DFT results

LaNiGe (P-6m2) by GGA-PBEsol => elastic constant C13 70.58 GPa, elastic constant C33 113.0 GPa, elastic constant C44 22.69 GPa, Drude plasma energy (mean over directions) 3.928 eV, Drude plasma energy (in the basal plane) 4.484 eV, Drude plasma energy (along c) 2.463 eV
K2AgIrH6 (P-3m1) by LDA+SOC => elastic constant C13 1.05 GPa, elastic constant C33 166.4 GPa, elastic constant C44 3.19 GPa, Poisson's ratio (Hill average) 0.298